We ran rev-vdW-DF2 on Al(CH3CH(CH2)CH3)2F* → Al(CH3CH(CH2)CH3)F* + CH3CH(CH2)CH3* on the Al/Rh-terminated RhAl(110) surface and found that its Al-C distance in the transition state (breaking bond) is 2.94 Å, its magnitude of the transition state's imaginary frequency (rigid slab) is 81 cm-1, its net Bader charge on the adsorbate in the transition state is 0.08 e and its zero-point correction to the forward barrier is 0.05 eV.

We ran rev-vdW-DF2 on Al(C2H5)2Cl(ads) → Al(C2H5)Cl(ads) + C2H5(ads) on Al-terminated theta-CuAl2(001) and found that its Al-C distance in the transition state (breaking bond) is 2.65 Å, its magnitude of the transition state's imaginary frequency (rigid slab) is 83 cm-1, its net Bader charge on the adsorbate in the transition state is -0.67 e and its zero-point correction to the forward barrier is -0.01 eV.

When scission of surface-bound Al(CH3)2Cl into surface-bound Al(CH3)Cl and CH3 on the Al/Ni termination of NiAl(110) is calculated with rev-vdW-DF2, the Al-C distance in the transition state (breaking bond) is 2.88 Å, the magnitude of the transition state's imaginary frequency (rigid slab) is 74 cm-1, the net Bader charge on the adsorbate in the transition state is -0.22 e and the zero-point correction to the forward barrier is -0.01 eV.